Computed values

pristine Cu(111), reaction Ru(tmm)(CO)3 → Ru(tmm)(CO)2* + CO* (Ru(tmm)(CO)3 = tricarbonyl(trimethylenemethane)ruthenium) at a full inhibitor layer of 1-hexene (bound by BuCHCH2 → C6H11* + ½ H2; 2.7 per nm²), 1.48 nm² cell / optB88-vdW//r2SCAN+rVV10 (remark: not checked against measurements; the inhibitors move aside, over an unknown barrier) / reaction energy (from the separated reactants to the adsorbed products): -0.17 eV